{"compound": "Zr2PtS6", "space_group": "#164", "system": "+3% strain applied along the [1-100] axis", "method": "r2SCAN+D3(BJ)", "remark": "without LO-TO splitting", "highest phonon wavenumber at q = 0 (without LO–TO splitting) [cm⁻¹]": 354}